Formula  Space group  Method  net moment per magnetic atom from an unconstrained noncollinear calculation [μB]
KCrS2  R-3m  r²SCAN  3.00
monoclinic NaMnInS3  P21, #4  r²SCAN  0.00
hexagonal CsMnI3  P63/mmc, #194  r²SCAN+U+rVV10  0.00
rhombohedral K2Mn3I8  R-3m, #166  r²SCAN+U+rVV10  5.00
tetragonal Sr2FeO3F  P4/nmm, #129  r²SCAN  0.00
hexagonal Na2MnScO3F  P63mc, #186  r²SCAN+U  0.00
tetragonal Sr3Cu2Fe2O5Se2  I4/mmm, #139  r²SCAN  0.00